First-principles data

Sr5Ga2Ge (space group No. 140) by r2SCAN meta-GGA → Ga local moment 0.04 Bohr magnetons
La6NiSn2 (space group No. 189) by r2SCAN meta-GGA → Ni local moment 0.12 Bohr magnetons, Sn local moment -0.05 Bohr magnetons
Fe6Co (space group R-3m) by r2SCAN meta-GGA → Co local moment 1.93 Bohr magnetons
FePd2Pt5 (space group No. 139) by r2SCAN meta-GGA → Fe local moment 3.57 Bohr magnetons, Pd local moment 0.29 Bohr magnetons
K6NiBr8 (space group Fm-3m) by r2SCAN+U+rVV10 → Ni local moment 1.68 Bohr magnetons
C14H16CuN6S2 (space group Cmc21) by r2SCAN+rVV10 → Cu local moment 0.65 Bohr magnetons
Cm2Cl5 (space group No. 15) by r2SCAN meta-GGA → Cm magnetic moment 6.29 Bohr magnetons
YCo12 (space group I4/mmm) by r2SCAN meta-GGA → Y local moment -0.28 Bohr magnetons
MnFe6Co (space group No. 166) by r2SCAN meta-GGA → Mn local moment 3.44 Bohr magnetons, Co local moment 1.94 Bohr magnetons
Am2Zr7O16 (space group No. 148) by r2SCAN meta-GGA → Am local moment 6.14 Bohr magnetons
Sr3FeSn2O9 (space group P-3m1) by r2SCAN+U → Fe local moment 3.58 Bohr magnetons
Cs2Rb3OsO6 (space group No. 12) by r2SCAN meta-GGA → Os local moment 0.41 Bohr magnetons
ScMn2SiC (space group No. 63) by r2SCAN meta-GGA → Sc local moment -0.06 Bohr magnetons, Mn local moment 1.57 Bohr magnetons, Si local moment -0.09 Bohr magnetons, C local moment -0.17 Bohr magnetons
SrCa3Ni (space group No. 2) by r2SCAN+rVV10 → Ni local moment 0.06 Bohr magnetons
Y2UPuO8 (space group No. 47) by r2SCAN+U → U local moment 0.04 Bohr magnetons, Pu local moment 3.62 Bohr magnetons
Li2NiRh2O6 (space group No. 12) by r2SCAN+U → Ni local moment 1.41 Bohr magnetons, Rh local moment -0.44 Bohr magnetons
TlPbNpCl6 (space group No. 163) by r2SCAN+U → Np local moment 3.71 Bohr magnetons
Cs2NbF6 (space group Cmcm) by r2SCAN meta-GGA → Nb local moment 0.45 Bohr magnetons
La5Pb3Se (space group No. 193) by r2SCAN meta-GGA → Pb local moment -0.05 Bohr magnetons
BiCmBr6 (space group No. 5) by r2SCAN+rVV10 → Cm magnetic moment 6.75 Bohr magnetons
Ba2CdPuS5 (space group No. 36) by r2SCAN+rVV10 → Pu local moment 4.03 Bohr magnetons
CrTi2F9 (space group No. 5) by r2SCAN+U → Cr local moment 2.38 Bohr magnetons, Ti local moment -0.70 Bohr magnetons
C10H9CuN3O6PV (space group No. 2) by r2SCAN+rVV10 → Cu local moment 0.67 Bohr magnetons
Nb3Fe8Al (space group No. 156) by r2SCAN meta-GGA → Al local moment -0.11 Bohr magnetons